First-principles data

Na3SbO4 (P2/c) / DFT (r2SCAN) / bulk modulus: 78 GPa
AgPd7O12 (P2/m) / r²SCAN+U / bulk modulus: 180 GPa
Hf7N (No. 194) / DFT (r2SCAN) / bulk modulus: 127 GPa
Mg3Co3(AsO4)4 (P21/c) / r²SCAN+U / bulk modulus: 69 GPa
Ga3Si4S3 (No. 156) / r²SCAN+rVV10 / bulk modulus: 45 GPa
TiSnWO7 (No. 14) / r²SCAN+rVV10 / bulk modulus: 107 GPa
Hf6IrGa2 (P-62m) / DFT (r2SCAN) / bulk modulus: 129 GPa
Rb2CaSbO3F3 (No. 160) / DFT (r2SCAN) / bulk modulus: 67 GPa